{"compound": "ScAu₈Zn₂", "space_group": "No. 12", "method": "r2SCAN meta-GGA", "stiffness coefficient c11 [GPa]": 172, "stiffness coefficient c12 [GPa]": 127, "stiffness coefficient c13 [GPa]": 104, "stiffness coefficient c22 [GPa]": 171, "stiffness coefficient c23 [GPa]": 124, "stiffness coefficient c33 [GPa]": 165}